gas-phase cleavage of the parent ion HfH₂F⁺ into the fragment ion HfH₂⁺ and atomic F; ωB97M-V//ωB97X-D3(BJ) (remark: not checked against measurements); dissociation energy at 0 K 6.67 eV
gas-phase elimination of an atomic fluorine anion from PtF₃⁻ to leave PtF₂; ωB97M-V//ωB97X-D3(BJ) (remark: not checked against measurements); dissociation energy at 0 K 2.81 eV
gas-phase dissociation HfMeF⁻ → HfMe + F⁻; ωB97M-V//ωB97X-D3(BJ) (remark: not checked against measurements); dissociation energy at 0 K 3.98 eV
gas-phase dissociation InCl2(StBu)⁻ → InCl2⁻ + StBu; ωB97M-V//ωB97X-D3(BJ) (remark: not checked against measurements); dissociation energy at 0 K 1.57 eV
gas-phase reaction WF₄Cl⁻ → WF₄⁻ + Cl; ωB97M-V//ωB97X-D3(BJ) (remark: not checked against measurements); dissociation energy at 0 K 3.82 eV
gas-phase dissociation Ga(allyl)Me⁺ → Ga(allyl) + CH3⁺; ωB97M-V//ωB97X-D3(BJ) (remark: not checked against measurements); dissociation energy at 0 K 5.00 eV
gas-phase dissociation GaMe2Br⁺ → GaMeBr⁺ + CH3; ωB97M-V//ωB97X-D3(BJ) (remark: not checked against measurements); dissociation energy at 0 K 0.71 eV
gas-phase elimination of an atomic bromine anion from CF₂Br₂⁻ to leave CF₂Br; ωB97M-V//ωB97X-D3(BJ) (remark: not checked against measurements); dissociation energy at 0 K 0.63 eV
gas-phase dissociation InH3(C2H4)⁺ (rearranged) → InH3 + C2H4⁺; ωB97M-V//ωB97X-D3(BJ) (remark: not checked against measurements); dissociation energy at 0 K 3.02 eV
gas-phase cleavage of the parent ion InCl₂(OSiH₃)⁺ into the fragment ion InCl(OSiH₃)⁺ and atomic Cl; ωB97M-V//ωB97X-D3(BJ) (remark: not checked against measurements; the ion is at best metastable); dissociation energy at 0 K 1.56 eV
gas-phase reaction CClBr₂I⁻ → CClBr₂⁻ + I; ωB97M-V//ωB97X-D3(BJ) (remark: not checked against measurements); dissociation energy at 0 K 1.17 eV
reaction Ba(OH)₂⁺(g) → Ba(OH)⁺(g) + OH(g); ωB97M-V//ωB97X-D3(BJ) (remark: not checked against measurements); dissociation energy at 0 K 0.87 eV
gas-phase elimination of an atomic oxygen anion from VOCl⁻ to leave VCl; ωB97M-V//ωB97X-D3(BJ) (remark: not checked against measurements; unsure, as CCSD(T) disagrees); dissociation energy at 0 K 6.53 eV
gas-phase dissociation Hf(OEt)⁺ → Hf⁺ + OEt; ωB97M-V//ωB97X-D3(BJ) (remark: not checked against measurements; spin-contaminated; an atom's spin-orbit lowering may be too small; a structure keeps a stray imaginary mode); dissociation energy at 0 K 5.57 eV
gas-phase reaction IrOBr₄⁻ → IrOBr₃⁻ + Br; ωB97M-V//ωB97X-D3(BJ) (remark: not checked against measurements); dissociation energy at 0 K 1.67 eV
gas-phase elimination of an atomic hydrogen anion from CH₂OH⁻ to leave HCHO, parent molecule: hydroxymethyl radical; ωB97M-V//ωB97X-D3(BJ) (remark: not checked against measurements; the ion is at best metastable); dissociation energy at 0 K 0.26 eV
gas-phase dissociation AuCl(PMe3)⁺ → Au(PMe3)⁺ + Cl; ωB97M-V//ωB97X-D3(BJ) (remark: not checked against measurements); dissociation energy at 0 K 1.35 eV
gas-phase fragmentation of the Nb(NH₂)⁻ anion to Nb⁻ + NH₂; ωB97M-V//ωB97X-D3(BJ) (remark: not checked against measurements; an atom's spin-orbit lowering may be too small); dissociation energy at 0 K 3.71 eV
bond cleavage in isolated GeF₃(OH)⁻ giving GeF₃ + OH⁻; ωB97M-V//ωB97X-D3(BJ) (remark: not checked against measurements); dissociation energy at 0 K 3.76 eV
gas-phase dissociation Bi(OMe)3⁺ → Bi(OMe)2 + OCH3⁺ (rearranged); ωB97M-V//ωB97X-D3(BJ) (remark: not checked against measurements); dissociation energy at 0 K 1.05 eV
gas-phase dissociation Si(OMe)3(OPh)⁺ → Si(OMe)3⁺ + OPh; ωB97M-V//ωB97X-D3(BJ) (remark: not checked against measurements); dissociation energy at 0 K 2.72 eV
gas-phase dissociation Al(vinyl)3⁺ → Al(vinyl)2 + C2H3⁺; ωB97M-V//ωB97X-D3(BJ) (remark: not checked against measurements); dissociation energy at 0 K 3.59 eV
gas-phase dissociation AlMeI2⁺ → AlMeI⁺ + I; ωB97M-V//ωB97X-D3(BJ) (remark: not checked against measurements); dissociation energy at 0 K 1.02 eV
gas-phase reaction Ta(NH₂)₂⁻ → Ta(NH₂)⁻ + NH₂; ωB97M-V//ωB97X-D3(BJ) (remark: not checked against measurements); dissociation energy at 0 K 4.44 eV